Q: What does r2SCAN give for Ag2Ca3Ir2N2Sr [Pmma]?
A: The ρ is 6.934 g cm⁻³, the mean nearest-neighbour distance is 2.398 Å, the unit cell dimension a is 7.295 Å, the lattice constant b is 7.537 Å and the unit-cell parameter c is 7.283 Å.

Task: estimate the PBEsol result for NNp [P6_3mc].
Answer: ρ 11.88 g cm⁻³, mean nearest-neighbour distance 2.244 Å, unit cell dimension a 3.698 Å, unit-cell parameter c 5.925 Å and closest interatomic contact involving neptunium 2.244 Å
Experimentally, NNp (Fm-3m) has a density of 14.2 g/cm³ (X-ray density).

Q: What does r2SCAN give for F6Na2Te [P-31c]?
A: The ρ is 3.617 g cm⁻³, the mean nearest-neighbour distance is 2.132 Å, the unit cell dimension a is 5.753 Å and the unit-cell parameter c is 9.211 Å.

Q: What does PBEsol give for F2HNa [R-3m]?
A: The ρ is 2.160 g cm⁻³, the mean nearest-neighbour distance is 1.435 Å, the unit cell dimension a is 3.463 Å, the unit-cell parameter c is 13.77 Å and the average Na-site bond length (6 nearest neighbors) is 2.307 Å.
As measured, it has a density of 2.14 g/cm³ and a = 3.5 Å (F5_1 type).